First-principles data

Formula & Symmetry & System & Functional & Result \\
\hline
dysprosium bismuth oxide (DyBi$_{3}$O$_{6}$) & No. 148 & - & r²SCAN & formation energy from the elements -1.87 eV atom⁻¹ \\
(001) MnTa$_{4}$C$_{2}$S$_{4}$ surface & No. 10 & - & the study of adsorption in HSE06 (starting from r2SCAN+rVV10's structures) & E$_{ads}$ of CO (HSE06) -0.84 eV \\
Ba3In2O6 & I4/mmm & - & r²SCAN & hydrogenic donor binding energy 16.3 meV; effective donor Bohr radius a$_{D}$ 20.0 Å; total (electronic + ionic) dielectric constant ε$_{0}$ for screening of a point charge 21.9 \\
sodium aluminum telluride (NaAlTe$_{2}$) & No. 122 & (110) surface plane & the study of adsorption in HSE06 (starting from r2SCAN's structures) & ΔE_H* (HSE06) 0.90 eV \\